First-principles data

r2SCAN+rVV10 run on Si₀.₅Ge₀.₅(100)-(2×1):Cl (one Cl per dimer atom), etch step Cl2(g) → Cl (held as an anion, near the surface but with no covalent bond to it) + Cl (on a further Ge and a further Si), with the surface's Ge-Si parted (the first reaction of Cl2 near the Si-Ge back bond of (*Ge)2(*GeCl)SiCl), near the site: one Ge that starts bonded to Si at 2.38, Ge at 2.44, Ge at 2.44 and Ge at 2.45 Å, 1.22 nm² cell (remark: one random arrangement of the alloy; so low a frequency is only rough) finished: lower bound on the imaginary frequency of the transition state = 79 cm⁻¹